With revPBE, we obtain for orthorhombic VGeSi [F222, #22] (under biaxial strain of +2.4% in the (010) plane) an electronic density of states near the Fermi level (within about 0.2 eV) of 0.709 states/eV per atom.
Calculations on tetragonal Sr$_{2}$TaSnO$_{6}$ [P4/mmm, #123] (P = 4.5 GPa) with rVV10 (remark: doubtful) yield an electronic density of states near the Fermi level (within about 0.2 eV) of 0.171 states/eV per atom.
With DFT-PBE, we obtain for monoclinic PdNi$_{3}$Ge$_{4}$ [Pm, #6] (P = 1.5 GPa) an electronic density of states near the Fermi level (within about 0.2 eV) of 0.338 states/eV per atom.
Calculations on KYNiO3 [Imm2] with DFT-PBEsol yield an electronic density of states near the Fermi level (within about 0.2 eV) of 0.278 states/eV per atom.
With DFT-PBEsol, we obtain for TiTaNb2N4 [P3m1] (+3% biaxial strain in the (0001) plane, other dimensions held) an electronic density of states near the Fermi level (within about 0.2 eV) of 0.320 states/eV per atom, an E$_{strain}$ of 43.85 meV/atom and an average in-plane normal stress (+ tensile, − compressive) of 21.50 GPa.
With DFT (LDA), we obtain for TaMnH [Amm2] an electronic density of states near the Fermi level (within about 0.2 eV) of 0.545 states/eV per atom, an average band velocity magnitude at E$_{F}$ of 4.489 10⁵ m/s, a spin polarisation of the electronic states near the Fermi level of 11.44 % and a largest on-site spin moment of 1.157 μB.
With DFT-PBE, we obtain for tetragonal RbHf$_{2}$PCl$_{6}$ [P4/mmm, #123] an electronic density of states near the Fermi level (within about 0.2 eV) of 1.115 states/eV per atom.
Calculations on monoclinic RbSrFe$_{4}$As$_{4}$ [C2/m, #12] with DFT-PBE yield an electronic density of states near the Fermi level (within about 0.2 eV) of 0.758 states/eV per atom, a spin polarisation of the electronic states near the Fermi level of -28.85 % and a largest on-site spin moment of 1.319 μB.
With DFT-PBEsol, we obtain for rhombohedral CdSnAs$_{2}$ [R$\bar{3}$m, #166] an electronic density of states near the Fermi level (within about 0.2 eV) of 0.546 states/eV per atom, an average band velocity magnitude at E$_{F}$ of 7.867 10⁵ m/s, a shear modulus (VRH average) of 29.12 GPa, an E$_{VRH}$ of 77.14 GPa, an energy per atom referenced to the I$\bar{4}$2d structure of 77.70 meV/atom and a Voigt-Reuss-Hill Poisson ratio ν$_{VRH}$ of 0.325. Measurements on CdSnAs2 (I-42d) find a Young's modulus of 75 GPa.
Calculations on trigonal InAl$_{2}$BAs$_{4}$ [P3m1, #156] with DFT-PBEsol yield an electronic density of states near the Fermi level (within about 0.2 eV) of 0.058 states/eV per atom.
With LDA (VWN), we obtain for 1T-PtSe2 [P-3m1] an electronic density of states near the Fermi level (within about 0.2 eV) of 0.258 states/eV per atom.
Calculations on Ba2Hf2P3Cl3 [P-6m2] with DFT (LDA) yield an electronic density of states near the Fermi level (within about 0.2 eV) of 0.280 states/eV per atom.
Calculations on TiPt3Si4 [Pm] (+3% biaxial strain in the (001) plane, other dimensions held) with DFT-r2SCAN yield an electronic density of states near the Fermi level (within about 0.2 eV) of 0.519 states/eV per atom.
Calculations on monoclinic HfPdSe$_{2}$Te$_{2}$ [Pm, #6] with DFT (LDA) yield an electronic density of states near the Fermi level (within about 0.2 eV) of 0.335 states/eV per atom.
With DFT-PBE, we obtain for LiMnOS [R3m] (at 8 GPa) an electronic density of states near the Fermi level (within about 0.2 eV) of 0.494 states/eV per atom, an average band velocity magnitude at E$_{F}$ of 2.417 10⁵ m/s, a spin polarisation of the electronic states near the Fermi level of -19.27 % and a largest on-site spin moment of 2.293 μB.
With revPBE, we obtain for tetragonal Ba$_{2}$MnHgS$_{4}$ [P4/mmm, #123] (shear strain of +4.5% between the [100] and [001] directions) an electronic density of states near the Fermi level (within about 0.2 eV) of 0.230 states/eV per atom, a spin polarisation of the electronic states near the Fermi level of -71.90 % and a largest on-site spin moment of 3.907 μB.
Calculations on cubic perovskite BaMoO$_{3}$ [Pm$\bar{3}$m, #221] with PBE+U yield an electronic density of states near the Fermi level (within about 0.2 eV) of 0.402 states/eV per atom.
Calculations on tetragonal CuCo$_{2}$Ni [I4/mmm, #139] with DFT-PBE yield an electronic density of states near the Fermi level (within about 0.2 eV) of 1.188 states/eV per atom, an average band velocity magnitude at E$_{F}$ of 2.643 10⁵ m/s, a spin polarisation of the electronic states near the Fermi level of -72.67 %, a largest on-site spin moment of 1.696 μB, an isotropically averaged Drude plasma energy of 6.099 eV and a free-carrier plasma energy in the ab plane of 6.114 eV.
Calculations on rhombohedral GeSb$_{2}$S$_{2}$Te$_{2}$ [R$\bar{3}$m, #166] with rev-vdW-DF2 (remark: doubtful) yield an electronic density of states near the Fermi level (within about 0.2 eV) of 0.042 states/eV per atom.
Calculations on orthorhombic ordered NiGe$_{0.5}$Si$_{0.5}$ [Pmn2$_{1}$, #31] with vdW-DF-C09 yield an electronic density of states near the Fermi level (within about 0.2 eV) of 0.295 states/eV per atom.
Calculations on tetragonal La$_{2}$FeCoSi$_{2}$ [P$\bar{4}$m2, #115] (under biaxial strain of -1.5% in the (100) plane) with DFT-PBE yield an electronic density of states near the Fermi level (within about 0.2 eV) of 0.510 states/eV per atom.
Calculations on trigonal NbWMo [P3m1, #156] (P = 4 GPa) with PW91 yield an electronic density of states near the Fermi level (within about 0.2 eV) of 0.496 states/eV per atom and an average band velocity magnitude at E$_{F}$ of 7.846 10⁵ m/s.
With DFT-PBEsol, we obtain for tetragonal ZrTi$_{2}$N$_{3}$ [I4/mmm, #139] (under biaxial strain of -1% in the (001) plane) an electronic density of states near the Fermi level (within about 0.2 eV) of 0.376 states/eV per atom, an E$_{strain}$ of 4.431 meV/atom and an average in-plane normal stress (+ tensile, − compressive) of -7.129 GPa.
Calculations on rhombohedral NiSe with WC yield an electronic density of states near the Fermi level (within about 0.2 eV) of 0.522 states/eV per atom.